Calculated properties

compound  case  theory  remark  standard reduction potential on the SHE scale [V]
the aqueous half-reaction [WOCl2(OH)2(H2O)]⁻ + H⁺ + e⁻ ⇌ [WCl2(OH)3(H2O)]⁻  -  PBE0-D3(BJ)/SMD//B3LYP-D4 with no outer waters  the same calculation in ωB97M-V/SMD missed its lab check; the method's mean absolute error on like measurements is 0.38 V  -0.69
half-cell reaction [AsO₃(C₆H₅O₂)]²⁻(aq) + 2 H⁺(aq) + 2 e⁻ ⇌ [AsO(C₆H₄O₂)(OH)]²⁻(aq) + H₂O in water  ligand, in any protonation state: catecholate  r2SCAN-D4/SMD//B3LYP-D4 with no outer waters  the same calculation in ωB97M-V/SMD missed its lab check; the method's mean absolute error on like measurements is 0.26 V  0.19
aqueous half-reaction [VO2F(OH)]⁻ + H2O + e⁻ ⇌ [VOF(OH)3]²⁻  -  PBE0-D3(BJ)/SMD//B3LYP-D4 with no outer waters and a literature proton hydration energy  the same calculation in ωB97M-V/SMD missed its lab check; the method's mean absolute error on like measurements is 0.38 V  -0.58
aqueous half-reaction [Ce(C2H6O7P2)(H2O)7]²⁺ + e⁻ ⇌ [Ce(C2H6O7P2)(H2O)6]⁺ + H2O  ligand, in any protonation state: 1-hydroxyethane-1,1-diphosphonate  PBE0-D3(BJ)/SMD//B3LYP-D4 with no outer waters and a literature proton hydration energy  the same calculation in ωB97M-V/SMD missed its lab check; the method's mean absolute error on like measurements is 0.38 V  1.96